According to GGA-PBEsol, NiCuAl$_{2}$ intermetallic (P4/mmm, tetragonal) ((001)-plane biaxial strain: +3.6%) (remark: doubtful) has an out-of-plane strain ε$_{⊥}$ for the (001) orientation of -4.586 %.